[PET-OMat-S (machine-learned potential)] CdSc2Ag (P4/mmm), on the lattice of CdY2Ag (remark: without LO-TO splitting): highest zone-center phonon frequency = 151 cm-1
[LDA] orthorhombic RbCN (Pmmn): volume = 23.6 Å³/atom